RPBE gives diffusion of the pair of substitutional P and a vacancy on Si sites along the coincidence interface of tetragonal MoSi2(110) with Ti-terminated TiN(111) (4:9 coincidence cell, rotation angle 0.1°, TiN strained by 0.9% and 0.6%) (remark: the same calculation in r2SCAN missed its lab check; an idealized interface) an E_segr vs the same defect in bulk MoSi2 (<0 = bound) of -1.35 eV.